Crystal	Case	Method	Remark	Transition level above valence band of monolayer WSe2 (+1/0) [eV]
a W vacancy near the interface of amorphous HfO2 on monolayer WSe2	3.2 Å into the monolayer WSe2 from interface 2, at a site bonded to 6 Se	r2SCAN+rVV10	one site in one model; one charge is only metastable; the same calculation in HSE06 missed its lab check	-0.23